DFT results

DFT (PBEsol) run on Sc3ZnS (Cmcm) finished: bulk modulus = 83 GPa
SOGGA11 run on Al4SbP3 (P-43m) finished: bulk modulus = 78 GPa
r2SCAN meta-GGA run on Cd3HgSeS3 (Amm2) finished: bulk modulus = 58 GPa
r2SCAN meta-GGA run on Cs2PdTeSe (Pmc2_1) finished: bulk modulus = 25 GPa
PET-OMat-S (machine-learned potential) run on SrSnCdSb2 (Cmc2_1) finished: bulk modulus = 35 GPa
SevenNet-l3i5 (machine-learned potential) run on LuCuCoAsP (C222_1) (remark: doubtful: it relaxed to a cell whose proportions differ from the given one's by over 8%) finished: bulk modulus = 102 GPa
EAM (force field) run on FeNiCu2 (P4mm) finished: bulk modulus = 138 GPa
r2SCAN+rVV10 run on ordered Mo0.5W0.5Se3 (Amm2) finished: bulk modulus = 39 GPa